Calculated properties

According to PBEsol, LiAg$_3$Se$_2$ [C2/m, no. 12] (remark: doubtful) has an electronic DOS in a window of about ±0.4 eV centered on the Fermi energy of 0.055 states/eV per atom.
According to PBE, a neutral Mo vacancy in W3Mo [Cmmm] (36-atom cell) has an electronic DOS in a window of about ±0.4 eV centered on the Fermi energy of 0.533 states/eV per atom.
According to r2SCAN, a neutral vacant W site ($\mathrm{Va_{W}}$) (site 1 of 2) in ordered W$_{0.75}$Mo$_{0.25}$Si$_2$ [P2/m, no. 10] (calculated in a cell of 24 atoms) has an electronic DOS in a window of about ±0.4 eV centered on the Fermi energy of 0.131 states/eV per atom.
At the LDA level, P on the Ge site ($\mathrm{P_{Ge}}$) (2-fold site) in ordered Sn$_{0.5}$Si$_{1.5}$GeC [Pmm2, no. 25] (at a (001) biaxial strain of +3% (ordered structure's axes), site fraction 1/8) shows an electronic DOS in a window of about ±0.4 eV centered on the Fermi energy of 0.209 states/eV per atom.
At the PBE+D3(BJ) level, a neutral S-on-Se antisite in NbWS2Se2 [P-6m2] (24-atom cell) shows an electronic DOS in a window of about ±0.4 eV centered on the Fermi energy of 0.386 states/eV per atom.
At the PBEsol level, TiNbCN [P3m1, no. 156] shows an electronic DOS in a window of about ±0.4 eV centered on the Fermi energy of 0.293 states/eV per atom.
At the LAK level, Pb on the In site ($\mathrm{Pb_{In}}$) (next to 4 As and 2 P) in In$_3$P$_2$As [I4/mmm, no. 139] (with 6.67% lead) shows an electronic DOS in a window of about ±0.4 eV centered on the Fermi energy of 0.434 states/eV per atom.
According to r²SCAN+rVV10, a neutral tellurium-on-hafnium antisite defect (Te_Hf) in Hf1 Mo1 Se3 Te1 [P3m1] (24-atom cell) has an electronic DOS in a window of about ±0.4 eV centered on the Fermi energy of 0.267 states/eV per atom.